Computed values

[SevenNet-0 (machine-learned potential)] Sr2ZnH6 (P-3m1): lowest optical phonon at the zone centre (negative if imaginary) = 104.5 cm⁻¹
[PET-MAD-S 1.6 (machine-learned potential)] CaTcF6 (Fm-3m, no. 225): lowest optical phonon at the zone centre (negative if imaginary) = 59.36 cm⁻¹
[PET-MAD-S 1.6 (machine-learned potential)] Fr3Cs2AgSbP (R3m, no. 160): lowest optical phonon at the zone centre (negative if imaginary) = 27.27 cm⁻¹
[MACE-MPA-0 (machine-learned potential)] Ni2SiGe (Fm-3m, no. 225), at 4 gigapascals: lowest optical phonon at the zone centre (negative if imaginary) = 101.6 cm⁻¹